DFT results

formula, symmetry, functional, remark, formation energy per atom [eV atom⁻¹]
Pd2PtCd2S8, No. 12, rSCAN, doubtful: it includes the strain energy of another functional's geometry, -0.36